DFT results

monoclinic HfPd$_{4}$Sb$_{4}$Zr$_{2}$ (Pm); HSE06; calculated band gap: 0.0 eV
trigonal Ag$_{5}$HgO$_{6}$Sb (P$\bar{3}$1c); HSE06; calculated band gap: 0.7 eV
monoclinic CaCl$_{6}$Zr (C2/m); HSE06; calculated band gap: 4.6 eV
monoclinic Br$_{6}$RbTl$_{5}$ (C2/m); HSE06; calculated band gap: 3.2 eV
Ca2ScIrO6 (P21/c); HSE06; calculated band gap: 0.6 eV
Zr4RhAg (P4/mmm); r2SCAN; calculated band gap: 0.0 eV
monoclinic As$_{2}$BPd$_{8}$ (C2/m); r2SCAN; calculated band gap: 0.0 eV
monoclinic SSe$_{2}$Y$_{2}$ (C2/m); HSE06; calculated band gap: 2.2 eV